DFT results

Compound & Symmetry & System & Method & Remark & Specific surface energy [J/m^2] \\
\hline
(001) AlNi4 surface & I4/m, #87 & 3.5-Å-thick slab & DFT (LDA) & doubtful: it includes the strain energy of another functional's geometry & 2.75 \\
La2NTe & P4/nmm & (100) surface, 9.4 Å film & MACE-MPA-0 (machine-learned potential) & - & 0.42 \\
(100) Sn2CaK2S4 surface & C2/m, #12 & 13.0-Å-thick slab & DFT-r2SCAN & - & 0.29 \\
(11-20) AgIrLa2 surface & R-3m, #166 & 6.3-Å-thick slab & DFT-PBEsol & doubtful: the cells may differ in a second way, such as a distortion that only some of them made, so their differences needn't come from the stated change & 1.03 \\